According to r²SCAN with HSE06 band edges, the AlN (000-1)–TaIr₃ interface (remark: this method failed its lab check) has an electron barrier of 2.12 eV and a hole barrier of 3.49 eV.
At the r²SCAN+rVV10 level, orthorhombic perovskite-type CaZrO₃ (001) covered by Pd (111) shows a spacing of 1.91 Å.
At the r²SCAN+rVV10 level, the Ti₃AlC (100) [Pm-3m]/BaWO₄ (001) [I4₁/a] interface (remark: this method failed a lab check: work of separation) shows a work of separation of 2.21 J/m².
According to r²SCAN+rVV10 with HSE06 band edges, a bilayer with GaTe on top of HgI₂ has an electron barrier from the lower sheet into the upper of 0.314 eV.
According to r²SCAN with hybrid band edges, amorphous LaScO3 on Si(001) (remark: a learned potential made the glass; this method failed its lab check) has a hole barrier of 2.34 eV and a photoemission threshold of 3.00 eV. As measured, the interface of Si with LaScO3 (amorphous) has a valence band offset of 2.5 eV (Si's edge is the higher, film, internal photoemission and photoconductivity).
At the r²SCAN+rVV10 level, the NbSe₂ (0001) [P6₃/mmc]/La₂O₃ (0001) [P-3m1] interface shows a shortest distance across of 2.91 Å and an interface dipole of 0.24 eV.
According to r²SCAN+rVV10, K(110) on ReB2(10−10) (rhenium diboride structure) has a work of separation of 1.43 J/m², a work of adhesion (at most twice the metal's surface energy) of 0.26 J/m², a contact angle of 0 degrees and a spacing of 2.66 Å.
At the r²SCAN+rVV10 level, the Pt₂Si (100) [I4/mmm]/Sr₂TiO₄ (001) [I4/mmm] interface (remark: this method failed a lab check: work of separation) shows a work of separation of 1.40 J/m².
According to r²SCAN+rVV10 with HSE06 band edges, F-43m SiC(100) on Pm-3m Ca3PN(100) has a valence offset (film less substrate) of -0.19 eV and a conduction offset (film less substrate) of 0.41 eV.
At the r²SCAN+rVV10 with HSE06 band edges level, Pm-3m NiAl(110) on F-43m GaSb(110) (remark: this method failed a lab check: a barrier's change between two metals on one substrate) shows an electron barrier of 0.36 eV and a hole barrier of 0.26 eV.
According to r²SCAN+rVV10 with HSE06 band edges, the AlInP₂ (100) [P-4m2] [zincblende (110)]/CaMg₂Bi₂ (0001) [P-3m1] heterojunction has a valence offset (film less substrate) of -1.37 eV and a conduction offset (film less substrate) of 0.24 eV.
At the r²SCAN+rVV10 level, the Co (110) [Fm-3m]/TiS₃ (001) [P2₁/m] interface (remark: this method failed a lab check: work of separation) shows a work of separation of 2.91 J/m².
At the r²SCAN+rVV10 level, the Ba₃Nb₂O₈ (01-12) [R-3m]/InGaAs₂ (100) [P-4m2] [zincblende (110)] interface shows a work of separation of 0.94 J/m², a shortest distance across of 2.21 Å and an interface dipole of -1.57 eV.
According to HSE06 + SOC, In0.5Al0.1875Ga0.3125As/AlAs0.5625Sb0.4375 on InP(110) has an electron barrier from the first layer into the second of 0.657 eV, a hole barrier from the first layer into the second of -0.014 eV, a calculated first layer's gap of 0.921 eV and a calculated second layer's gap of 1.565 eV.
At the r²SCAN+rVV10 level, a bilayer with MoSi₂N₄ on top of MoSTe shows a binding energy of 19.17 meV/Å², a spacing of 3.604 Å and an interface dipole of -0.132 eV.
At the r2SCAN meta-GGA level, Sn3Re on amorphous ZrO2 (remark: a learned potential made the glass) shows a work function of the parted electrode of 4.313 eV and a unrelaxed work of separation of 0.431 J/m².